Simulation summary

MnHfO3 (R3c), +1.5% biaxial strain in the (0001) plane, other dimensions held by SevenNet-l3i5 (machine-learned potential) => energy relative to the unstrained cell 6.969 meV/atom, mean in-plane stress, positive in tension 5.870 GPa
magnesium aluminate (Imma), +1.2% biaxial strain in the (010) plane by rigid-ion Morse (force field) => energy relative to the unstrained cell 3.557 meV/atom, mean in-plane stress, positive in tension 5.153 GPa